DFT results

molybdenum digermanide, film with its surfaces parallel to the (001) planes, ~12 Å thick; PBEsol; computed bandgap energy 0.00 eV